When a 2D sheet of ordered Cd0.25Hg0.25Zn0.5Cl2 is calculated with WC, the ionization potential (IP) is 7.6 eV.

We ran r²SCAN on a (001) slab of rock-salt scandium nitride [Fm-3m] (film thickness 9.0 Å) and found that its ionization potential (IP) is 3.6 eV.

When a (100) slab of InGa2Al3Sb6 [C2] (film thickness 6.7 Å) is calculated with LDA, the ionization potential (IP) is 5.1 eV.

We ran WC on a (010) slab of In2AlAs3 [Imm2] (film thickness 6.3 Å) and found that its ionization potential (IP) is 5.0 eV.

We ran HSE06@PBE on the (110) surface of cristobalite-like GeSe2 [I-42d] (10.2 Å film) and found that its ionization potential (IP) is 6.7 eV.

We ran r²SCAN on a (10-10) slab of wurtzite aluminum phosphide (film thickness 10.0 Å) and found that its ionization potential (IP) is 5.9 eV.

When a (010) slab of ordered AlP0.75As0.25 [Cm] (film thickness 7.8 Å) is calculated with rSCAN, the ionization potential (IP) is 6.0 eV.

We ran r²SCAN on a (10-10) slab of wurtzite indium nitride [P63mc] (film thickness 9.2 Å) and found that its ionization potential (IP) is 5.2 eV.

When the (110) surface of AlN [F-43m] (7.8 Å film) is calculated with SCAN, the ionization potential (IP) is 5.7 eV. Experimentally, AlN (P63mc) has an ionisation energy of 9.5 eV (air-exposed epitaxial film, unchanged after sputter and anneal, synchrotron ARUPS).

We ran HSE06 on a (001) slab of RuPdSi2 [P21] (film thickness 4.7 Å) and found that its ionization potential (IP) is 5.1 eV.

We ran LDA on a (100) slab of GeSi5 [Imm2] (5.8 Å slab, dangling bonds saturated with H) and found that its ionization potential (IP) is 4.9 eV.

We ran PBEsol on a (010) slab of Ge2SiN4 [P21/m] (film thickness 7.6 Å) and found that its ionization potential (IP) is 5.9 eV.